Relaxed structures from a DFT study of these cases:
- MoF6 adsorbed on TiN(111), with a full layer of NH in the places of the next N
- the reaction MoF6 → MoF5* + F* on TiN(111), with a full layer of NH in the places of the next N
- the reaction N-H* + MoF6 → N-MoF5* + HF on TiN(111), with a full layer of NH in the places of the next N

They can include metastable forms and reference structures, such as a clean host or a free molecule. Learned potentials proposed many of the starting structures, and made any amorphous part.

A slab (F5H11MoN48O12Ti48, net moment 0.9 μB), relaxed in r2SCAN+rVV10 with the first 48 atoms held:
125
Lattice="10.3475 0 0 -5.1737 8.9612 0 0 0 27.5" pbc="T T F"
O 1.725 0 6
O 6.898 0 6
O -0.862 1.494 6
O 4.312 1.494 6
O 1.725 2.987 6
O 6.898 2.987 6
O -0.862 4.481 6
O 4.312 4.481 6
O -3.449 5.974 6
O 1.725 5.974 6
O -0.862 7.468 6
O 4.312 7.468 6
Ti 3.449 0 6.95
Ti 8.623 0 6.95
Ti 0.862 1.494 6.95
Ti 6.036 1.494 6.95
Ti -1.725 2.987 6.95
Ti 3.449 2.987 6.95
Ti 0.862 4.481 6.95
Ti 6.036 4.481 6.95
Ti -1.725 5.974 6.95
Ti 3.449 5.974 6.95
Ti -4.312 7.468 6.95
Ti 0.862 7.468 6.95
N 0 0 8.17
N 5.174 0 8.17
N 2.587 1.494 8.17
N 7.761 1.494 8.17
N 0 2.987 8.17
N 5.174 2.987 8.17
N -2.587 4.481 8.17
N 2.587 4.481 8.17
N 0 5.974 8.17
N 5.174 5.974 8.17
N -2.587 7.468 8.17
N 2.587 7.468 8.17
Ti 1.725 0 9.389
Ti 6.898 0 9.389
Ti -0.862 1.494 9.389
Ti 4.312 1.494 9.389
Ti 1.725 2.987 9.389
Ti 6.898 2.987 9.389
Ti -0.862 4.481 9.389
Ti 4.312 4.481 9.389
Ti -3.449 5.974 9.389
Ti 1.725 5.974 9.389
Ti -0.862 7.468 9.389
Ti 4.312 7.468 9.389
N 3.448 -0.001 10.61
N 8.626 0 10.611
N 0.861 1.497 10.61
N 6.036 1.492 10.612
N -1.725 2.99 10.61
N 3.449 2.985 10.611
N 0.861 4.483 10.61
N 6.036 4.48 10.61
N -1.726 5.978 10.611
N 3.452 5.974 10.611
N -4.309 7.469 10.61
N 0.865 7.467 10.61
Ti 0.005 -0.001 11.83
Ti 2.588 1.49 11.83
Ti 7.766 1.496 11.823
Ti 0.001 2.989 11.827
Ti 5.175 2.991 11.826
Ti -2.584 4.486 11.83
Ti 2.584 4.479 11.823
Ti -0.004 5.976 11.83
Ti 5.182 5.979 11.831
Ti -2.586 7.47 11.833
Ti 2.586 7.47 11.826
Ti -0.006 8.958 11.831
N 6.902 0 13.044
N -0.863 1.496 13.047
N 1.724 2.989 13.046
N 6.899 2.989 13.046
N 4.311 4.478 13.045
N 1.724 5.976 13.046
N 4.304 1.484 13.051
N -0.867 4.49 13.051
N -3.444 5.981 13.051
N -0.869 7.468 13.051
N 4.325 7.47 13.051
N -3.444 8.954 13.052
Ti 3.445 0.003 14.314
Ti 8.638 0.001 14.302
Ti 0.858 1.505 14.272
Ti 6.038 1.482 14.29
Ti -1.729 2.999 14.298
Ti 3.444 2.976 14.302
Ti 0.856 4.492 14.297
Ti 6.038 4.478 14.298
Ti -1.73 5.987 14.299
Ti 3.461 5.968 14.291
Ti -4.309 7.475 14.313
Ti 0.867 7.466 14.298
N 5.196 0.007 15.306
N 10.338 0.008 15.338
N 2.587 1.507 15.338
N 7.763 1.494 15.343
N -0.003 2.994 15.349
N 5.174 2.981 15.341
N 2.587 4.48 15.343
N 7.749 4.471 15.337
N 0.016 5.98 15.337
N 5.158 5.96 15.307
N 2.594 7.465 15.341
N -2.586 7.469 15.522
H 0.136 0.041 16.348
H 2.483 1.395 16.348
H -2.507 4.583 16.349
H -0.128 5.958 16.349
H 5.291 6.037 16.324
H -0.107 8.893 16.324
H 7.757 1.497 16.359
H 0.007 2.978 16.365
H 5.182 2.981 16.358
H 2.587 4.488 16.359
H 2.59 7.459 16.358
Mo -2.585 7.471 17.483
F 1.626 0.181 17.591
F -1.623 5.8 17.614
F 6.107 6.504 17.687
F -0.918 8.416 17.69
F -2.591 7.478 19.349

A slab (F6H12MoN48O12Ti48), relaxed in r2SCAN+rVV10 with the first 48 atoms held:
127
Lattice="10.3475 0 0 -5.1737 8.9612 0 0 0 27.5" pbc="T T F"
O 1.725 0 6
O 6.898 0 6
O -0.862 1.494 6
O 4.312 1.494 6
O 1.725 2.987 6
O 6.898 2.987 6
O -0.862 4.481 6
O 4.312 4.481 6
O -3.449 5.974 6
O 1.725 5.974 6
O -0.862 7.468 6
O 4.312 7.468 6
Ti 3.449 0 6.95
Ti 8.623 0 6.95
Ti 0.862 1.494 6.95
Ti 6.036 1.494 6.95
Ti -1.725 2.987 6.95
Ti 3.449 2.987 6.95
Ti 0.862 4.481 6.95
Ti 6.036 4.481 6.95
Ti -1.725 5.974 6.95
Ti 3.449 5.974 6.95
Ti -4.312 7.468 6.95
Ti 0.862 7.468 6.95
N 0 0 8.17
N 5.174 0 8.17
N 2.587 1.494 8.17
N 7.761 1.494 8.17
N 0 2.987 8.17
N 5.174 2.987 8.17
N -2.587 4.481 8.17
N 2.587 4.481 8.17
N 0 5.974 8.17
N 5.174 5.974 8.17
N -2.587 7.468 8.17
N 2.587 7.468 8.17
Ti 1.725 0 9.389
Ti 6.898 0 9.389
Ti -0.862 1.494 9.389
Ti 4.312 1.494 9.389
Ti 1.725 2.987 9.389
Ti 6.898 2.987 9.389
Ti -0.862 4.481 9.389
Ti 4.312 4.481 9.389
Ti -3.449 5.974 9.389
Ti 1.725 5.974 9.389
Ti -0.862 7.468 9.389
Ti 4.312 7.468 9.389
N 3.436 0.001 10.598
N 8.626 0.001 10.612
N 0.854 1.49 10.613
N 6.044 1.491 10.61
N 3.448 2.985 10.61
N 8.622 2.984 10.612
N 0.87 4.492 10.599
N 6.043 4.471 10.597
N -1.724 5.978 10.61
N 3.449 5.98 10.612
N 0.87 7.472 10.609
N 6.029 7.474 10.614
Ti 5.131 0.002 11.792
Ti 2.568 1.478 11.833
Ti 0.023 3.028 11.8
Ti 5.191 2.985 11.821
Ti 2.585 4.493 11.827
Ti 7.756 4.475 11.826
Ti 5.196 5.936 11.797
Ti 0.015 5.981 11.821
Ti -2.604 7.486 11.833
Ti 10.3 0.004 11.89
Ti 7.788 1.454 11.875
Ti 2.616 7.511 11.877
N 6.855 0.001 13.011
N -0.837 1.528 13.028
N 4.316 1.489 13.036
N 1.716 2.981 13.047
N 6.905 2.982 13.044
N -0.855 4.48 13.038
N 4.319 4.484 13.039
N 1.732 5.981 13.044
N 6.889 5.983 13.047
N 4.334 7.435 13.026
N -0.858 7.475 13.037
N 1.71 0.002 13.06
Ti 8.641 2.936 14.249
Ti 3.454 0 14.316
Ti 0.815 1.497 14.27
Ti 6.086 1.453 14.251
Ti 3.456 2.986 14.276
Ti 0.87 4.489 14.321
Ti 6.044 4.476 14.322
Ti -1.717 5.978 14.274
Ti 3.469 6.03 14.254
Ti 0.913 7.51 14.252
Ti 5.989 7.461 14.251
N 5.18 0.001 15.333
N 2.608 1.501 15.318
N 0.007 3.005 15.334
N 5.178 2.982 15.327
N -2.577 4.486 15.329
N 2.597 4.478 15.329
N 0.004 5.982 15.327
N 5.183 5.963 15.336
N -2.569 7.464 15.322
N 7.726 1.571 15.451
N 2.555 7.39 15.457
N 0.187 0.015 15.723
H -4.003 8.867 16.01
H 5.265 0 16.347
H 2.54 1.587 16.332
H 7.468 2.13 16.268
H -0.039 2.914 16.347
H 5.122 2.918 16.34
H 2.661 4.445 16.343
H -2.509 4.514 16.343
H -0.049 6.044 16.34
H 5.135 6.064 16.347
H 2.29 6.838 16.277
H -2.608 7.365 16.336
Ti 8.528 0.005 16.402
F 9.32 1.624 17.672
F 4.207 7.388 17.681
F 2.096 8.95 17.698
F 1.492 1.376 17.941
Mo 0.134 0.05 18.01
F -3.624 7.742 17.954
F 9.897 0.037 19.737

A slab (F6H12MoN48O12Ti48, net moment 2 μB), relaxed in r2SCAN+rVV10 with the first 48 atoms held:
127
Lattice="10.3475 0 0 -5.1737 8.9612 0 0 0 27.5" pbc="T T F"
O 1.725 0 6
O 6.898 0 6
O -0.862 1.494 6
O 4.312 1.494 6
O 1.725 2.987 6
O 6.898 2.987 6
O -0.862 4.481 6
O 4.312 4.481 6
O -3.449 5.974 6
O 1.725 5.974 6
O -0.862 7.468 6
O 4.312 7.468 6
Ti 3.449 0 6.95
Ti 8.623 0 6.95
Ti 0.862 1.494 6.95
Ti 6.036 1.494 6.95
Ti -1.725 2.987 6.95
Ti 3.449 2.987 6.95
Ti 0.862 4.481 6.95
Ti 6.036 4.481 6.95
Ti -1.725 5.974 6.95
Ti 3.449 5.974 6.95
Ti -4.312 7.468 6.95
Ti 0.862 7.468 6.95
N 0 0 8.17
N 5.174 0 8.17
N 2.587 1.494 8.17
N 7.761 1.494 8.17
N 0 2.987 8.17
N 5.174 2.987 8.17
N -2.587 4.481 8.17
N 2.587 4.481 8.17
N 0 5.974 8.17
N 5.174 5.974 8.17
N -2.587 7.468 8.17
N 2.587 7.468 8.17
Ti 1.725 0 9.389
Ti 6.898 0 9.389
Ti -0.862 1.494 9.389
Ti 4.312 1.494 9.389
Ti 1.725 2.987 9.389
Ti 6.898 2.987 9.389
Ti -0.862 4.481 9.389
Ti 4.312 4.481 9.389
Ti -3.449 5.974 9.389
Ti 1.725 5.974 9.389
Ti -0.862 7.468 9.389
Ti 4.312 7.468 9.389
N 3.436 0.001 10.599
N 8.623 0 10.611
N 0.858 1.491 10.612
N 6.042 1.492 10.612
N 3.45 2.989 10.611
N 8.624 2.981 10.612
N 0.87 4.493 10.597
N 6.043 4.469 10.599
N -1.724 5.974 10.611
N 3.451 5.982 10.611
N 0.868 7.472 10.612
N 6.032 7.472 10.612
Ti 5.129 0.003 11.799
Ti 2.578 1.485 11.828
Ti 0.026 3.028 11.797
Ti 5.19 2.987 11.835
Ti 2.584 4.499 11.829
Ti 7.758 4.466 11.828
Ti 5.199 5.936 11.8
Ti 0.016 5.979 11.83
Ti -2.593 7.479 11.831
Ti 10.3 0.002 11.877
Ti 7.784 1.453 11.88
Ti 2.612 7.511 11.88
N 1.714 0.003 13.047
N 6.86 0 13.02
N -0.838 1.535 13.013
N 4.317 1.488 13.047
N 1.721 2.989 13.043
N -0.859 4.48 13.042
N 4.316 4.483 13.047
N 1.729 5.981 13.047
N 6.89 5.975 13.046
N 4.331 7.431 13.016
N -0.861 7.474 13.045
N 6.904 2.98 13.051
Ti 8.643 2.943 14.246
Ti 3.472 6.007 14.241
Ti 0.882 7.507 14.236
Ti 3.439 0.002 14.319
Ti 6.077 1.448 14.254
Ti 0.803 1.481 14.261
Ti 3.449 2.982 14.281
Ti 0.867 4.494 14.317
Ti 6.042 4.472 14.326
Ti -1.732 5.982 14.284
Ti 5.969 7.488 14.254
N 2.58 1.497 15.336
N 0.006 3.003 15.331
N 5.177 2.976 15.337
N -2.579 4.479 15.337
N 2.592 4.481 15.334
N -0.003 5.982 15.334
N 5.176 5.969 15.34
N -2.597 7.466 15.331
N -0.005 8.96 15.342
N 0.046 0.019 15.47
N 7.757 1.552 15.485
N 2.546 7.373 15.506
H -4.454 8.895 16.234
H 7.427 2.061 16.308
H -0.039 2.931 16.343
H -2.505 4.5 16.35
H 2.656 4.453 16.347
H -0.063 6.034 16.347
H 2.197 6.861 16.32
H -2.633 7.462 16.348
Ti 3.366 8.905 16.303
H 2.576 1.514 16.353
H 5.119 2.919 16.35
H 5.142 6.071 16.351
H 0.08 8.96 16.356
F 7.39 0.094 17.715
F 4.462 7.919 17.748
F -0.721 1.525 17.844
F -3.321 8.747 18.114
Mo 0.273 0.346 18.969
F 1.162 1.769 19.852
F 4.756 8.335 20.37
